r2SCAN meta-GGA gives Sr2OsO5 [No. 62] a K_0 of 100 GPa.

r2SCAN+rVV10 gives SrNiC [No. 129] a bandwidth of hyperbolic dispersion of 0.00 eV and an absorptive part ε_2 of the interband dielectric function averaged from 800 to 2500 nm of 23.

r2SCAN meta-GGA gives Ba4Ca5 [No. 139] a mean atomic volume of 53.2 Å^3/atom.

r2SCAN meta-GGA predicts that Y3Pd2Si4 [C2/m] has an EFG V_zz (Pd) of 10.0 ×10²¹ V/m², an EFG asymmetry parameter η at the Pd site of 0.22, a magnitude of C_Q(Pd) of 160 MHz and a highest NQR transition frequency for Pd of 47.6 MHz.

r2SCAN meta-GGA predicts that YNb3(PO4)6 [No. 146] has a 4d orbital population per Y atom (occupied states) of 1.1, an yttrium 4d band centre (filled states only, valence band top at zero) of -3.04 eV, a 4d orbital population per Nb atom (occupied states) of 2.5, a niobium 4d band centre (filled states only, valence band top at zero) of -4.52 eV, a 3p orbital population per P atom (occupied states) of 1.0 and a phosphorus 3p band centre (filled states only, valence band top at zero) of -4.99 eV.

r2SCAN meta-GGA predicts that BaCu2(PO4)2 [No. 2] has an electron effective mass at 9° from [111] of 47 m_0.

r2SCAN meta-GGA gives PdAuSn2 [No. 164] a Pd-4d N(E_F) per eV per Pd atom of 0.18, an Au-5d N(E_F) per eV per Au atom of 0.085, a Sn-5s N(E_F) per eV per Sn atom of 0.081 and a Sn-5p N(E_F) per eV per Sn atom of 0.38.

r2SCAN meta-GGA predicts that FeIrZn [No. 63] has an average Fe Bader charge of 0.64 e, an average Ir Bader charge of -0.98 e and an average Zn Bader charge of 0.35 e.

r2SCAN meta-GGA predicts that AuGeS [No. 38] has a L* of 63, an a* value of -8, a b* of -10 and a metric chroma C*_ab of 13.

r2SCAN meta-GGA gives fct CoPt a Co-3d N(E_F) per eV per Co atom of 0.95 and a Pt-5d N(E_F) per eV per Pt atom of 0.27.

r2SCAN+rVV10 gives LaYSe2 [No. 166] a ΔH_f of -2.16 eV per atom.

r2SCAN meta-GGA predicts that FePa2S6 [No. 14] has a conduction-band effective mass at 7° from the a axis of 4.4 m_0, an effective mass of electrons along the crystallographic b axis of 5.1 m_0 and an electron mass 7° off the ab-plane normal of 17 m_0.

r2SCAN meta-GGA gives Au2HfAl [No. 194] (remark: metallic, and in good metals electrons carry most of the heat) a bulk modulus divided by modulus of rigidity of 2.90, a longitudinal sound velocity of 4.08 km s⁻¹, a transverse sound velocity of 1.98 km s⁻¹, a Debye velocity of 2.23 km s⁻¹, a T_Debye of 252 K and a κ_L,min of 0.65 W/mK.

r2SCAN with spin–orbit coupling predicts that TeO2 [No. 2] has an E_g (r2SCAN+SOC) of 3.01 eV. Experiment gives TeO2 (amorphous) an optical gap of 3.44 eV.

r2SCAN meta-GGA gives Ba2PtIrN2 [No. 47] an average Ba Bader charge of 1.37 e, an average Pt Bader charge of -0.10 e, an average Ir Bader charge of -0.16 e and an average N Bader charge of -1.24 e.

r2SCAN meta-GGA gives CeCdPa2O8 [No. 119] a 6d orbital population per Pa atom (occupied states) of 1.5, a protactinium 6d band centre (filled states only, valence band top at zero) of -3.32 eV, a 5f orbital population per Pa atom (occupied states) of 1.4, a protactinium 5f band centre (filled states only, valence band top at zero) of -1.75 eV, a 2p orbital population per O atom (occupied states) of 4.7 and an oxygen 2p band centre (filled states only, valence band top at zero) of -2.08 eV.

r2SCAN+rVV10 predicts that Sb2TeSe5 [No. 63] has a mean atomic volume of 31.7 Å^3/atom.

r2SCAN+U gives SrCrCmZrO6 [No. 160] a convex hull distance ΔE_hull of 117 meV per atom, a ρ of 7.36 g cm⁻³, a M_tot of 0.00 μB per formula unit and a formation energy E_f calculated with spin–orbit coupling (SOC) of -3.246 eV per atom.

r2SCAN+rVV10 gives Ba2ErNpS6 [No. 14] an average Bader volume per Ba atom of 27.1 Å^3, an average Bader volume per Er atom of 14.5 Å^3, an average Bader volume per Np atom of 17.7 Å^3 and an average Bader volume per S atom of 30.3 Å^3.

r2SCAN meta-GGA predicts that Ba4Ag3Ga [No. 25] has an unscreened plasma energy of the conduction electrons of 2.56 eV, a lowest principal unscreened plasma frequency of 1.37 eV, an energy of the lowest plasmon mode of 8.11 eV, a plasmonic figure of merit −ε′/ε″ at 633 nm of 0.64, a solar absorptance at zero transmittance of 43 % and a visible light transmittance of a 10 nm film of 49 %.

r2SCAN meta-GGA predicts that Sc3ZrS4 [P2/c] has an ω_p of 4.74 eV, an rms Fermi velocity ⟨v_F²⟩^(1/2) of 5.52 ×10⁵ m/s, an interconnect figure of merit ρλ of 12.9 ×10⁻¹⁶ Ω m², an ω_p,min of 4.14 eV, a maximum plasma energy ħω_p of 5.39 eV and a figure of merit ρλ along the optimal transport axis of 10.0 ×10⁻¹⁶ Ω m².

r2SCAN+U+rVV10 shifted to the HSE06 gap predicts that Tl3MnIn3Br8 [No. 166] has a calculated onset energy in excess of the band gap E_g of 0.11 eV, an energy at which direct absorption first reaches 10 per micrometre of 3.21 eV, an α at 589 nm (direct transitions only) of 0.00 per μm and an ideal solar cell efficiency for a 0.5 μm thick absorber with direct absorption only of 12.1 %.

HSE06 hybrid DFT gives C2H5N3S2 [No. 4] a calculated E_g (direct) of 3.24 eV and a calculated electronic band gap E_g with SOC included of 3.18 eV.

r2SCAN meta-GGA gives Ti4TaC5 [No. 87] an absorptive part of the interband relative permittivity at 3 eV of 19 and an absorptive part of the interband relative permittivity at 5 eV of 11.

HSE06 hybrid DFT gives cubic Zr3N4 a calculated bandgap energy of 1.56 eV. As measured, it has a band gap of 1.6 eV (cubic Th3P4 type, direct; spectroscopy combined with theory, soft X-ray spectroscopy).

r2SCAN meta-GGA gives Sr2MgPd4Zn3 [No. 115] a shear modulus G of 24.9 GPa, a Young's modulus E of 67.3 GPa, a Poisson ratio of 0.35, a ρ of 6.80 g cm⁻³, a bulk modulus −V(∂P/∂V) of 75.6 GPa and a universal elastic anisotropy (A_U) of 0.29.

r2SCAN+rVV10 predicts that TaVCSe2 [No. 156] has a shear modulus G of 47.5 GPa, a Young's modulus E of 116 GPa, a Poisson ratio of 0.22, a ρ of 8.26 g cm⁻³, a bulk modulus −V(∂P/∂V) of 53.8 GPa and a universal elastic anisotropy (A_U) of 4.5.

r2SCAN meta-GGA gives Sr3AgO4 [No. 123] a largest spin magnetic moment in an atom-centered sphere of 0.43 μB.

r2SCAN meta-GGA predicts that CrRh4CuIn2 [No. 123] has a density of states at the Fermi energy of 0.53 per eV per atom.

r2SCAN meta-GGA predicts that BaAgF4 [No. 63] (remark: metallic, and in good metals electrons carry most of the heat) has a bulk modulus divided by modulus of rigidity of 3.05, a longitudinal sound velocity of 3.21 km s⁻¹, a transverse sound velocity of 1.53 km s⁻¹, a Debye velocity of 1.72 km s⁻¹, a T_Debye of 200 K and a κ_L,min of 0.53 W/mK.

r2SCAN with spin–orbit coupling gives LiAgSe [No. 70] a VB spin splitting of 0.00 meV, a valence-band spin-splitting constant of 0.00 eV Å, a conduction band spin-splitting energy of 0.00 meV and a coefficient α of the linear-in-k spin splitting in the conduction band of 0.00 eV Å.

r2SCAN meta-GGA gives FrCuScF6 [Imma] an average Fr Bader charge of 0.96 e, an average Cu Bader charge of 1.46 e, an average Sc Bader charge of 2.24 e and an average F Bader charge of -0.78 e.